| Crystal | Space group | Case | experiment | Theory | Remark | Calculated band gap [eV] |
|---|---|---|---|---|---|---|
| Sc2SeP | P63/mmc | - | - | r²SCAN+rVV10 | - | 0.00 |
| LiBSnO4 | I-4 | - | - | DD-RSH-CAM | - | 6.69 |
| Mg2AgGaTe4 | I-42m | +4.5% uniaxial deformation along [001], cell otherwise fixed | - | DFT-HSE06 | - | 1.98 |
| Ce2BiO2 | I4/mmm | - | - | DFT-HSE06 | doubtful: it relaxed to a cell whose proportions differ from the given one's by over 8% | 0.00 |
| GaAlN2 | P-4m2 | -0.8% biaxial strain parallel to (001) | - | QSGW | doubtful: the differences between the cells may be largely numerical noise or rounding | 5.13 |
| HfSn2PtS8 | C2/m | +1.5% biaxial strain parallel to (100) | - | DFT-HSE06 | - | 1.58 |
| K2SICl3Br2 | Fmm2 | - | - | DD-r²SCANH | - | 2.77 |
| NaBeP | P4/nmm | - | - | DD-PBE0 | - | 2.35 |
| In3Al2N4As | R3m | -1% biaxial strain parallel to (10-10) | - | DFT-HSE06 | - | 0.00 |
| Hf2WIn | P4/mmm | - | - | rSCAN | - | 0.00 |
| 2H-molybdenum(IV) telluride | - | -3% (0001) biaxial strain, out-of-plane dimension fixed | unstrained MoTe2 (2H, P63/mmc): band gap 1.0 eV | rev-vdW-DF2 | - | 0.57 |
| CsBrF2 | Pnnm | external pressure of 2 GPa | - | DD-r²SCANH | - | 7.59 |
| InAlGa2P4 | Amm2 | - | - | DFT-HSE06 | - | 1.88 |
| Ca2AlSi3 | Imm2 | - | - | BEEF-vdW | - | 0.00 |
| AlN | Fm-3m | - | AlN (hexagonal): band gap 6.1 eV (single crystal, 6 K, m-plane crystal, exciton energy plus estimated 71 meV binding energy, polarized reflection) | AM05 | - | 4.60 |
| LuInN2 | I4_1/amd | - | - | HSEsol | - | 2.09 |